DFT results

Ba₄Ti₃O₁₀ in Fmm2, #42, N_O, 8d (0.24, 0, 0.27), at the defect's most favourable chemical potentials by r²SCAN with HSE06 band edges => formation energy with the Fermi level at midgap 1.93 eV